Calculated properties

Calculations on gaseous MoHCl2 (name: dichlorohydridomolybdenum) with ωB97X-D3(BJ) yield a zero-point energy E$_{ZP}$ of 0.222 eV.
With HSE06 on r²SCAN+rVV10 geometries, we obtain for tetragonal (P42/nmc) ZrO2 with Al on 12.5% of the cation sites, Ti on 6.25% of the cation sites and compensating vacancies on 3.12% of the O sites (stress-free, one quasi-random Zr26Al4Ti2O62 cell) (remark: not checked against measurements) a calculated energy gap (counting any defect levels) of 4.83 eV.
With r²SCAN-D4//ωB97X-D3(BJ), we obtain for the gas-phase dissociative electron attachment e⁻ + GeCp(OH) → GeCp + OH⁻ (remark: not checked against measurements) a minimum energy thermochemically required for the reaction at 0 K of 2.64 eV.
With r²SCAN, we obtain for an In atom (bonded to 5 O; to 6 O without the defect; 3.15 Å from the defect) at interstitial H (charge -1; as H on metal; nearest metals Zn at 1.7 Å, In at 1.8 Å, Zn at 2.9 Å, In at 3.2 Å and Ga at 3.3 Å) in low-density amorphous InGaZnO$_{4}$ (4.75 g/cm³) (remark: not checked against measurements; a learned potential made the glass; usually not the lowest form at this charge; without the cell's charged background, about 0.2 eV higher per unit of positive charge; with the core hole its sign may differ) an In 1s binding energy shift in the initial-state approximation, relative to the In mean in the pristine film of 0.30 eV and an initial-state In 1s core-level binding energy shift relative to the same atom in the defect-free structure of 0.02 eV.